According to PET-OMat-S (machine-learned potential), PtNi$_{3}$S$_{6}$ (R32) has a Voigt–Reuss–Hill shear modulus of 42.77 GPa, a modulus of elasticity (Hill average) of 114.5 GPa, a highest Gamma-point phonon wavenumber of the calculated cell of 369.5 1/cm, an energy relative to the R3 ordering of 2.985 meV/atom, an isotropic Poisson ratio (VRH) of 0.339 and a longitudinal wave speed c$_{L}$ in a polycrystal of 5.422 km/s.
According to MACE-MPA-0 (machine-learned potential), Pt$_{2}$SnSi$_{2}$ (P6$_{3}$/mmc) has a Voigt–Reuss–Hill shear modulus of 39.13 GPa, a modulus of elasticity (Hill average) of 107.8 GPa, an elastic stiffness c11 of 175.0 GPa, an elastic stiffness c12 of 123.5 GPa, an elastic stiffness c13 of 120.5 GPa and an elastic stiffness c33 of 253.3 GPa.